Q: What does LDA give for Fe2IrPd (P4/mmm) (remark: not the ground state)?
A: The net moment is 1.46 μB/atom.